HSE06-D3(BJ)//r2SCAN+rVV10 run on amorphous SiO2 with 4.1 OH per nm², reaction O-H* + HfCp(NMe2)3 → O-Hf(C5H5)(NMe2)2* + HNMe2 (HfCp(NMe2)3 = (cyclopentadienyl)tris(dimethylamido)hafnium) at a full inhibitor layer of trimethoxy(propyl)silane (bound by Si(nPr)(OMe)3 + H* → SiC5H13O2* + CH4O; 2.8 per nm²), less one molecule per cell,, 1.45 nm² cell (remark: not checked against measurements; one patch of a glass that a learned potential made; the slab has a lower form) finished: net reaction energy with reactants and products at infinite separation = -0.63 eV
r2SCAN run on amorphous InGaZnO4 of low density (4.75 g/cm³), O atom (bonded to 2 In, 1 Ga and 1 Zn; 1.93 Å from the defect) at interstitial H (charge -1; as a hydroxyl; nearest metals Zn at 2.3 Å, In at 2.6 Å, In at 2.7 Å, In at 2.8 Å and Ga at 2.9 Å) (remark: not checked against measurements; a learned potential made the glass; metals trap two of the electrons, and in HSE06 such forms are almost never as stable as charge +1; includes a lasting rearrangement of the glass; without the cell's charged background, about 0.2 eV higher per unit of positive charge; with the core hole its sign may differ) finished: O 1s binding energy shift without final-state effects, relative to the O average in the defect-free film = 0.14 eV, initial-state O 1s core-level binding energy shift relative to the same atom in the defect-free structure = -0.02 eV